Task: estimate the HSE06 result for silver substituting for copper (Ag_Cu) in Ca₂AuCu (space group P4/mmm, tetragonal) (substituted fraction x = 1/8).
Answer: substitutional energy -0.5 eV

Q: What does PBEsol give for lead substituting for arsenic (Pb_As) in a sheet of AsP₃ (substituted fraction x = 1/12) (remark: doubtful)?
A: The substitutional energy is 1.0 eV.

Task: estimate the r2SCAN result for LuSeO₃F (space group P2₁/m, monoclinic).
Answer: cell volume per atom 16 Å^3/atom

Q: What does PBEsol give for Pb substituting for Cd in YbCd (space group Pm-3m) (1 in 16)?
A: The N(E) within ~0.4 eV of E_F is 5.466 states/eV per atom.

Q: What does MACE-MPA-0 (machine-learned potential) give for Ba₅Ta₂Nb₂O₁₅ (space group P3m1, trigonal)?
A: The isotropic shear modulus μ (Hill approximation) is 54.00 GPa, the VRH-averaged elastic modulus E is 139.7 GPa, the highest phonon frequency at q = 0 for the cell used in the calculation is 817.0 cm⁻¹, the formation energy referenced to the P3̄m1 phases of Ba₅Ta₄O₁₅ and Ba₅Nb₄O₁₅ is -1.290 meV per atom, the VRH Poisson's ratio is 0.293 and the longitudinal sound speed in the polycrystalline material is 5.211 km s⁻¹.

Q: What does r²SCAN+SOC give for the (100) surface of Zn₂Ga₂Al₃ (space group C2/m, monoclinic) (17.1 Å thick film)?
A: The N(E) within ~0.2 eV of E_F is 0.335 states/eV per atom.

Q: What does HSE06 give for the (110) surface of Hf₃RhCo₂ (space group P4/mmm, tetragonal) (8.9 Å thick film)?
A: The net magnetization is 0.3 μB per atom.

Task: estimate the r2SCAN result for Zr₅RhZn₄ (space group P4/mmm, tetragonal).
Answer: length of lattice vector a 3.333 Å and lattice constant c 16.39 Å